Calculated properties

the reaction SiF4* → SiF3* + F* on Mo(110) precovered with 14.3 Si per nm², 1.12 nm² cell
functional: optB88-vdW//rev-vdW-DF2
remark: the same calculation in rev-vdW-DF2 missed its lab check on clean surfaces' barriers; the clean surface's value is doubtful; it binds differently on the clean surface
ΔEa,app (covered − clean), with gas-phase reference states: 0.72 eV

N2H4* → 2 NH2* on Cp-precovered Ru(0001) (1.9 Cp/nm²), in-plane cell area 1.59 nm²
functional: rev-vdW-DF2
remark: this method missed its lab check on clean surfaces' barriers; the clean surface's cell may differ in width
ΔEa,app (covered − clean), with gas-phase reference states: 0.47 eV